## KAlTe2 [C2]
vdW-DF3-opt1 results
hole conductivity effective mass (directional harmonic mean): 1.073 m₀